First-principles data

With r2SCAN+rVV10, we obtain for the etch step Cl2(g) → Cl (on a further Si) + Cl (on its neighbour Si), with the surface's Si-Si and Si-Si and Si-H parted (the first reaction of Cl2 near the Si-Si back bond of (*Si)3SiH) on Si(111) with one H on each top Si atom (1.15 nm^2 surface supercell) a Cl-Cl interatomic distance at the saddle point, a bond the reaction breaks of 2.45 angstrom and a lower bound on the imaginary frequency of the transition state of 345 1/cm.